A C atom (in a molecule with no bond to the surface; bonded to H, 2 C and Hf; one of 10 alike) of intact adsorbed HfCp2Cl2 on (101) face of alpha-cristobalite SiO2 carrying 4.9 hydroxyls per square nanometre as single silanols (coverage 0.61 × 10¹⁴ cm⁻²) was studied in HSE06 ΔSCF on r2SCAN+rVV10 geometries (remark: not checked against measurements), where its core-level C 1s binding-energy shift (relative to C bonded to H, 2 C and Hf in gaseous HfCp2Cl2) equals -0.03 eV.
Within rev-vdW-DF2, CH3CHI on Ir(111) with 7.8 preadsorbed CO per nm² (surface cell area 1.03 nm²) (remark: the layer rearranges into a higher form than its reference, and a lower one may exist; an adsorbed state may be short-lived) is found to have a closest C(ads)–Ir(surf) contact of 2.05 angstrom, a closest I(ads)–Ir(surf) contact of 2.72 angstrom, a carbon–hydrogen bond length in the adsorbate of 1.10 angstrom, an adsorbate C–C bond length of 1.50 angstrom and a carbon–iodine bond length in the adsorbate of 2.29 angstrom.
Within r2SCAN, P on N's site next to S on N's site in wurtzite GaN in P63mc (charge +1, C1 symmetry, local vibrational mode: the 2nd highest of 3, in a phonon gap) is found to have a fractional contribution of the defect's phosphorus atom to the kinetic energy of the mode of 0.74, a mode KE fraction on one Ga (2.20 Å from defect P) of 0.13, a mode KE fraction on one Ga (2.21 Å from defect P) of 0.08 and a polar angle θ of the displacement relative to c (defect P) of 42 degrees.
S on O's site in HfZrO4 in Pc (polar orthorhombic phase, Hf and Zr in alternate (001) planes, charge +1, spin 1/2, on the O site with 2 Hf and 1 Zr at a mean 2.11 Å, about C1 symmetry, nucleus: S with 2 Hf at 2.37 to 2.47 Å, 1 Zr at 2.50 Å and 2 O at 2.60 to 2.65 Å, part of the defect and with the most spin) was studied in PBEsol on HSE06 geometries (remark: this charge is never the stable one; the isotropic part lacks core polarization), where its A_iso(³³S) equals 24.8 MHz and its dipolar part T of the ³³S hyperfine tensor (A∥ = A_iso + 2T) equals 58.6 MHz.
Within ωB97M-V//ωB97X-D3(BJ), the gas-phase ligand exchange HfF4 + SiH2I2 → HfF3I + SiH2FI (remark: not checked against measurements) is found to have an activation enthalpy at 298 K relative to the separated reactants on the singlet surface of 31.0 kJ/mol.
anatase-type TiO2 with Ti-site co-doping by 2 In and 1 Mo per 16 formula units (most stable configuration found, fully relaxed cell) was studied in LDA (remark: the same calculation in r2SCAN+rVV10 missed its lab check; the rutile cell can't hold a distortion that may lower it; these methods wrongly put other TiO2 phases below rutile), where its total energy with respect to the rutile phase equals -2.0 meV per formula unit.
A defect pair of interstitial N and a Sc dopant on an Al site in wurtzite AlN in No. 186 (charge 0, spin 1/2, about Cs symmetry, nucleus: Sc with 6 N at 2.03 to 2.78 Å, part of the defect, 2.08 Å from the atom with the most spin) was studied in DD-PBE0 on HSE06 geometries, where its local spin population from Voronoi analysis equals -0.011 electrons.
A Pb dopant on a Zr site in monoclinic ZrO2 (total spin moment of 0 μB in the 0 charge state and 1 μB in the -1 charge state) was studied in HSE06 + one-dimensional multiphonon theory (remark: one charge is never the lowest (negative U); such values missed their lab check badly, and real capture can be far faster), where its electron capture cross section by direct multiphonon emission at room temperature for the defect in charge state 0 equals 3e-16 cm², its electron capture cross section by direct multiphonon emission at 150 K for the defect in charge state 0 equals 2.5e-16 cm², its electron capture cross section by direct multiphonon emission at 450 K for the defect in charge state 0 equals 4.7e-16 cm², its electron capture coefficient C_n at room temperature by direct multiphonon capture, initial charge state 0 equals 2e-09 cm³/s and its local Arrhenius activation energy of the electron-capture cross-section σ_n at about 300 K, trap charge 0 before capture equals 0.02 eV.
Within ωB97X-D3(BJ), the gas-phase ligand exchange TaH3Cp2 + SiH3N(CH3)2 → TaH2(N(CH3)2)Cp2 + SiH4 is found to have an entropy of reaction at 298 K and 1 bar of -31.6 J/(mol K) and a ΔZPE_rxn of -3.8 kJ/mol.
Within PBEsol on HSE06 geometries, a defect pair of a P dopant on a Si site and a F dopant on an O site in zircon-type ZrSiO4 (charge -1, spin 1/2, about C1 symmetry, nucleus: P with 3 O at 1.62 to 1.65 Å, part of the defect, 3.06 Å from the atom with the most spin) (remark: this charge is never the stable one) is found to have a local spin population from Voronoi analysis of 0.047 electrons.
Within harmonic transition-state theory on optB88-vdW//rev-vdW-DF2, the step in which adsorbed cyclo[CH2CH2CH2CH2CH] gives up H to the Al-terminated ZrAl3(110) surface of the D0_23 phase, leaving cyclo[CH2CH2CH2CHCH]* (remark: the same calculation in rev-vdW-DF2 missed its lab check on barriers) is found to have a log10 of the forward rate constant in s⁻¹ at 200 °C of 3.0, a log10 of the forward rate constant in s⁻¹ at 300 °C of 4.7, a log10 of the forward rate constant in s⁻¹ at 400 °C of 5.9 and a log10 of the backward rate constant in site⁻¹ s⁻¹ at 300 °C and unit coverages of 4.2.
Within harmonic transition-state theory on RPBE//rev-vdW-DF2, the loss of one H atom from adsorbed CH3CH2CH3 to the Co/Si-terminated CoSi2(110) surface, leaving CH3CH2CH2* and H* (remark: the reactant is unbound in this method, so this means little) is found to have a log10 of the forward rate constant in s⁻¹ at 200 °C of 0.3, a log10 of the forward rate constant in s⁻¹ at 300 °C of 2.3 and a log10 of the forward rate constant in s⁻¹ at 400 °C of 3.7.
Within r2SCAN on HSE06 geometries, a defect pair of a vacant O site and a Si dopant on a Hf site in ferroelectric orthorhombic HfO2 (charge -3, spin 1/2, on the O site with 3 Hf at a mean 2.10 Å, about C1 symmetry, nucleus: O with 1 Si at 1.79 Å and 2 Hf at 2.08 to 2.11 Å, 1.79 Å from the atom with the most spin) (remark: the electron may be partly the host's own) is found to have a ¹⁷O quadrupolar coupling constant C_Q of -3.16 MHz and a local spin population from Voronoi analysis of 0.026 electrons.
Within rev-vdW-DF2, AlI3 adsorbed on Al/Sc-terminated Al3Sc(111) precovered with 4.3 N(CH3)2 per nm² (1.16 nm² cell) (remark: this method missed its lab check on clean surfaces; an adsorbed state may be short-lived) is found to have an E_ads (negative if bound) of -0.78 eV.
The recoil ejection of F from the surface of amorphous Al2O3 with fluorine, reconstructed (outermost F atom with 1 F-Al bond to the surface, 8.471 eV recoil along the outward surface normal, 1.11 nm² cell, 0 K, single trajectory) was studied in r2SCAN molecular dynamics (remark: a learned potential made the glass), where its upward displacement of the F atom at 6 fs equals 0.54 angstrom, its upward displacement of the F atom at 12.91 fs equals 1.07 angstrom, its upward displacement of the F atom at 19.71 fs equals 1.50 angstrom, its upward displacement of the F atom at 29.48 fs equals 2.02 angstrom, its upward displacement of the F atom at 41.2 fs equals 2.53 angstrom and its upward displacement of the F atom at 54.76 fs equals 3.02 angstrom.
Cu on Zn's site next to a vacancy of O in wurtzite ZnO in P63mc (net spin 0 μB at charge +1 and 1 μB at charge 0) was studied in HSE06 (remark: a lower electronic state was found; one charge is never the lowest (negative U); one vibration describes it poorly; such values missed their lab check), where its Huang–Rhys S of the final charge state +1 after a vertical transition at the geometry of charge state 0 equals 160, its effective harmonic phonon energy of the q = +1 potential energy curve in the +1/0 configuration coordinate diagram equals 13 meV and its effective harmonic phonon energy of the q = 0 potential energy curve in the +1/0 configuration coordinate diagram equals 20 meV.
Within r2SCAN ΔSCF, a defect pair of a S dopant on an O site and a Li dopant on a Ga site in monoclinic Ga2O3 (charge 0, on the Ga site with 4 O at 1.84 to 1.87 Å and the O site with 3 Ga at 1.84 to 1.94 Å, atom: S with 1 O at 1.73 Å, 2 Ga at 2.29 to 2.52 Å and 1 Li at 2.52 Å, part of the defect) (remark: such values missed their lab check, which had only other elements) is found to have a ΔE_B(S 2p) relative to S_O (q = 0) of 1.30 eV, an initial-state component of the S 2p XPS chemical shift, referenced to sulfur substituting for oxygen in the 0 charge state of 1.24 eV and a final-state contribution to the S 2p core-level shift relative to S on the O site in charge state 0 of 0.06 eV.
substitutional F at the O site in a-InGaZnO with In:Ga:Zn = 2:1:2 (oxygen position formerly bound to one zinc (1.97 Å) and two indium atoms (2.04, 2.09 Å)) was studied in HSE06 (remark: a learned potential made the glass; not checked against measurements; one site in one model), where its Fermi level, counted upwards from the conduction band minimum, at which the ion takes two electrons and parts into a neutral O vacancy and a distant ion (charge +1) equals 0.92 eV.
vacant O site near the junction of Al2O3 with the (001) surface of Si (bottom Si(001)/a-Al2O3 interface #2, 2.3 Å into the a-Al2O3, site bonded to 3 Al) was studied in r2SCAN (remark: one site in one model; includes a wider rearrangement of the stack; not converged with the cell's size; a lower structure may be missing; the same calculation in HSE06 missed its lab check), where its disproportionation energy U_eff for 2 D^q → D^(q+1) + D^(q−1), q = +1 equals 0.05 eV.
An H atom (neighbours In at 1.90 Å (which has 5 O), In at 1.92 Å (5 O), In at 2.37 Å (5 O); nearest O at 2.60 and 2.72 Å) at an O vacancy holding one H (charge +1; as H on metal; the missing O was bonded to 4 In; nearest metals In at 2.0 Å, In at 2.1 Å, In at 2.2 Å, In at 2.9 Å and In at 3.5 Å) in amorphous In2O3 was studied in HSE06 on r2SCAN geometries (remark: such values missed their lab check, which had only other elements; a learned potential made the glass), where its ²H NMR quadrupolar coupling parameter C_Q equals 0.061 MHz and its η_Q equals 0.36.
Within HISS, N on O's site near the interface of Al2O3 on Al0.25Ga0.75N(0001) (4.7 Å into the amorphous Al2O3 from interface 1, the Ga face, (0001), of Al0.25Ga0.75N against Al2O3, at a site bonded to 3 Al) (remark: one site in one model; the same calculation in HSE06 missed its lab check) is found to have a trap energy E_T − E_V for the 0/-1 transition, with respect to the Al0.25Ga0.75N valence band of 1.93 eV.
A free-standing 0.56 nm diameter [110] nanowire of Al3Hf in I4/mmm (D022 structure, 8 atoms per repeat, as Al6Hf2) was studied in r2SCAN (remark: this method missed its lab check on elements' work functions; partly reconstructed from the ideal cut; magnetic here, unlike the bulk, perhaps spuriously), where its WF equals 3.64 eV.
Within transition-state theory on r2SCAN+rVV10, a single Mn adatom on W(110) under 1.5% of biaxial tension (remark: not checked against measurements) is found to have an adatom hop rate per path along the easy diffusion direction at 25 °C of 2.7e+06 s⁻¹, an adatom hop rate per path along the easy diffusion direction at 100 °C of 4.3e+07 s⁻¹, an adatom hop rate per path along the easy diffusion direction at 250 °C of 9.9e+08 s⁻¹ and an adatom hop rate per path along the easy diffusion direction at 400 °C of 5.6e+09 s⁻¹.
The nearest metal to an H on metal at an O vacancy holding one H (charge -1; with two electrons trapped on metals) in amorphous InGaZnO_x (In/Ga/Zn molar ratio 1/2/1) was studied in r2SCAN ΔSCF (remark: not checked against measurements; a learned potential made the glass; without the cell's charged background, about 0.2 eV higher per unit of positive charge; some sites may ionize in a larger cell; some sites include a lasting rearrangement of the glass; most sites are probably less stable than at charge +1), where its Zn 2p ⟨ΔE_b⟩ over 9 Zn sites (zero at the mean Zn binding energy of the film without defects) equals 0.11 eV, its minimum Zn 2p core-level shift (CLS) across 9 Zn sites, referenced to the mean Zn binding energy in the defect-free film equals -0.44 eV, its Zn 2p chemical shift with respect to the average Zn 2p binding energy in the defect-free film, highest of 9 sites where that atom is zinc equals 0.38 eV, its ΔE_B(Zn 2p) averaged over the 5 sites with a first coordination shell of 3 O and 1 H, measured from the mean Zn value in the film without defects equals 0.18 eV and its ΔE_B(Zn 2p) averaged over the 4 sites with a first coordination shell of 4 O and 1 H, measured from the mean Zn value in the film without defects equals 0.03 eV.